compound  space group  method  centroid of the occupied nickel d states [eV]
dinickel phosphide  P-62m  r²SCAN  -2.71
tantalum nickel phosphide TaNiP  P-62m  r²SCAN  -2.88